Computed values

HSEsol run on hexagonal NbS [P6_3/mmc], starting prototype: wurtzite (remark: doubtful: it includes the strain energy of another functional's geometry) finished: energy relative to the NiAs-type phase = 590.2 meV/atom
TPSS run on B1 ScP (remark: doubtful: it includes the strain energy of another functional's geometry) finished: energy relative to the NiAs-type phase = -116.4 meV/atom
MACE-MPA-0 (machine-learned potential) run on cubic CdSe [Fm-3m] (remark: doubtful: it includes the strain energy of another functional's geometry) finished: energy relative to the NiAs-type phase = -33.82 meV/atom
MS2 run on SnTe [P63/mmc], started as wurtzite (remark: doubtful: it includes the strain energy of another functional's geometry) finished: energy relative to the NiAs-type phase = 120.3 meV/atom